compound	space group	functional	result
LiBaScAs2	I-4m2	MACE-MPA-0 (machine-learned potential)	lowest optical phonon at the zone centre (negative if imaginary) 57.16 cm⁻¹
CsRbTlInO₄	P2/m	PBEsol	lowest optical phonon at the zone centre (negative if imaginary) 59.78 cm⁻¹; mean electronic relative permittivity 4.912; long-wavelength refractive index (mean over directions) 2.216